Computed values

r2SCAN+rVV10 gives a shorted capacitor of wurtzite Al0.67Sc0.33N (0001) between Ti-ended TiN(111) electrodes (8 cation planes thick, ordered alloy with zigzag chains of the rarer cation, rock-salt TiN strained to fit the film, single domain, with 1/3 N added for each outermost cation at its top interface, polarized toward the top interface) (remark: not checked against measurements; the electrode is strained by up to 5.6%; includes any change in the interface's reconstruction) a nitrogen addition energy measured from the stoichiometric interface, with an uncorrected N2 reference at 0 K of -2.47 eV per N added.